First-principles data

1. InSc2Y3N6 in #8: LDA (remark: doubtful: it includes the strain energy of another functional's geometry) excess enthalpy over a mechanical mixture of C2/m Sc5InN6 and C2/m Y5InN6 43.34 meV per atom